Q: What does WC give for cubic HfTaIr₆ intermetallic (space group Fm-3m, no. 225)?
A: The calculated energy band gap is 0.00 eV.

Q: What does MS2 give for tetragonal NbPt₆Ga intermetallic (space group P4/mmm, no. 123)?
A: The volume per atom is 15.0 Å³/atom.

Task: estimate the r²SCAN result for monoclinic yttrium scandium gallium selenide (Y₃ScGa₂Se₆) (space group Cm, no. 8) ((100) plane strained biaxially by +1.6%, remaining dimensions unchanged).
Answer: density of states N(E) averaged over approximately EF ± 0.4 eV 0.469 states/eV per atom, ΔE vs. the undeformed cell 4.714 meV atom⁻¹ and mean in-plane stress σ∥ (positive = tensile) 1.899 GPa

Task: estimate the r²SCAN result for Ba2Mg2Sb3 (space group C2/m) (-0.5% uniaxial strain along [001]).
Answer: volume per atom 34.5 Å³/atom

Q: What does r²SCAN give for B2 MnPd (space group Pm-3m, no. 221) ((111)-plane biaxial strain: -1%) (remark: not the ground state; doubtful)?
A: The mean Fermi velocity ⟨vF⟩ is 5.477 10⁵ m/s.

Task: estimate the MACE-MPA-0 (machine-learned potential) result for EuMgSb (space group I4/mmm) (remark: without LO-TO splitting).
Answer: ω_max(Γ) 200 cm-1

Task: estimate the PBEsol result for tetragonal potassium zinc cadmium arsenide (K₂ZnCdAs₂) (space group P-4m2, no. 115).
Answer: formation energy -0.40 eV per atom

Task: estimate the PET-MAD-S 1.6 (machine-learned potential) result for Sn4C2AsSe (space group P-6m2).
Answer: formation energy 0.68 eV per atom